First-principles data

At the r2SCAN+D3(BJ) level, a neutral Na-on-In antisite defect (Na(In)) in NaCd2InS4 (space group I-42m, #121) (32-site supercell, all Δμ = 0 relative to the elemental phases) shows a ΔE_f of 3.16 eV.

At the HISS level, PdSiGe2P2 (space group P1, #1) shows a mixing enthalpy with respect to P1 PdSi3P2 and P1 PdGe3P2 of 12.68 meV/atom.

At the r2SCAN level, Ru substituting for Co in FeCoSi (space group P-62m) (1 in 9) shows a DOS near E_F (about ±0.4 eV) of 0.527 states/eV per atom, a spin polarization near the Fermi level of -57.05 %, a net μ_spin per cell of 28.6 μB and a largest on-site spin moment of 2.810 μB.

According to HSE06, BeCdHgTe3 (space group Cm) has an electron effective mass m* of 0.11 m_e.